A Zn atom (with a share of the trapped electrons; neighbours O at 1.97, 2.08 and 2.19 Å; nearest metal Ga at 2.56 Å; 1.3 Å from the defect) at an O vacancy (charge 0; the missing O was bonded to 1 Ga and 2 Zn; nearest metals Zn at 1.3 Å, Ga at 1.6 Å, Ga at 2.8 Å, Zn at 2.9 Å and Zn at 3.4 Å) in In-Ga-Zn oxide (amorphous, 1:3:6 metal atomic ratio) was studied in HSE06 on r2SCAN geometries (remark: such values missed their lab check; a learned potential made the glass), where its ⁶⁷Zn quadrupole coupling constant (C_Q) equals -23.2 MHz and its EFG asymmetry parameter η equals 0.59.
A free-standing 0.22 nm thick (100) film of TaN (space group No. 225) (1 atom thick, at 300 K, current in the [011] direction) was studied in PBEsol on rescaled r2SCAN geometries (remark: not checked against measurements), where its width-normalised Sharvin conductance GSh/W equals 5.72 G₀/nm, its ballistic electrical conductance divided by cross-section area equals 2.03 ×10¹⁵ S/m², its per-area ballistic conductance ratio (G/A)/(G/A)_bulk equals 1.22, its ratio of electrical conductivity to that of the bulk for a common constant relaxation time equals 0.820 and its percentage of ballistic conductance carried by majority-spin electrons equals 52 %.
A Ga_Sr center in Aurivillius-phase SrBi2Ta2O9 (space group No. 36) was studied in hybrid DFT (HSE06) (remark: this method missed its lab check), where its upper limit of the stable charge-state range equals 1 e and its lowest thermodynamically stable charge state equals -1 e.
One H2O molecule in amorphous phase of Si4O5N2 (at one cell's bottleneck, in a ring of 7 Si, 3 N and 4 O atoms, centred 2.07 Å from the nearest atom of the undisturbed glass, closest contact H to O 1.73 Å) was studied in rev-vdW-DF2 on r2SCAN+rVV10 geometries (remark: not checked against measurements; a learned potential made the glass; for the intact gas, which may also react with the glass; a lower path may be missing), where its permeation energy barrier ΔE_perm (top of the easiest pathway through the glass, with the free gas as zero) equals 1.00 eV and its diffusion activation energy ED (maximum along the most favourable pathway through the glass, measured from the most stable site) equals 1.56 eV.
A surface Cu atom (bonded to 9 Cu, and to Sn of the adsorbate; level with the adsorbate-free surface's top heavy atom; one of 3 alike) beside reacted Sn(NMe2)4 (split into C6H18N3Sn (on Cu) and C2H6N (on Cu)) on clean Cu(111) (adsorbed at a surface density of 0.67 × 10¹⁴ per cm²) was studied in r2SCAN+rVV10 (remark: other products may be lower), where its shortest Cu–Cu bond equals 2.47 angstrom, its maximum bond distance r_max(Cu–Cu) equals 2.58 angstrom and its interatomic distance of the Cu-Sn bond (substrate to adsorbate) equals 2.68 angstrom.
Within r2SCAN+rVV10, the short-circuited V/KNbO3/V heterostructure (tetragonal P4mm film, all layers (001)-oriented) (16 cation planes thick, ending in NbO2 below and KO above, bcc V strained to fit the film, abrupt single-domain model, polarized away from the top interface, at the interface that the polarization points away from) (remark: not checked against measurements; the electrode is strained by up to 5.8%) is found to have a vertical distance between the outermost film cations and the electrode's surface plane of 2.48 angstrom, a first-layer buckling of the electrode of 0.56 angstrom, a total Bader charge in the interface-side half of the electrode slab of 3.13 e/nm², an avg. Bader charge, outermost film O of -1.20 e and a max. height of film O above the film's terminating cation layer of 0.45 angstrom.
the reaction Rh(acac)(cod)* → Rh(CH3C(O)CHC(CH2)O)(cod)* + H* on Rh(100) (acac: acetylacetonate, cod: 1,5-cyclooctadiene) was studied in harmonic transition-state theory on optB88-vdW//rev-vdW-DF2 (remark: the same calculation in rev-vdW-DF2 missed its lab check on barriers; a bond is so stretched that an adsorbate may be little more than its pieces), where its log10 of the reverse rate constant in s⁻¹ at 300 °C, per site at unit coverages equals 3.8.
Within DFT (PBEsol), the band of the bend of CH bonded to two C and Ru (mixed with the C-C stretch of CH bonded to two C and Ru; the 3rd highest in wavenumber of 6 such; 3 modes per cell) at the reacting site after the step RuCp2 → C10H9Ru* + H* (RuCp2 dissociates at a C-H bond of a ring) on bare Ru(0001) (1.0 nm² cell) (remark: such values missed their lab check in r2SCAN+rVV10; the product may have lower forms) is found to have a harmonic freq. (intensity-weighted avg.) of 1028 1/cm.